Calculated properties

Within GGA-PBEsol, Rb2Sn2Cl3I3 (Pmmm) is found to have a volume of 39.9 Å³/atom.